Computed values

Task: estimate the r²SCAN result for AlGaAsP in Pmm2 (2 + 2 superlattice).
Answer: calculated band gap 1.79 eV

Task: estimate the PW91 result for Co2WMoTa4 in P4/mmm, no. 123 (superlattice, 1/1 stacking).
Answer: calculated band gap 0.00 eV

Task: estimate the GGA-PBEsol result for ZnMgPI in Pc, no. 7 (superlattice, 2/2 stacking).
Answer: calculated band gap 0.84 eV

Task: estimate the DFT-LDA result for Co2FeMn in Immm, no. 71.
Answer: calculated band gap 0.00 eV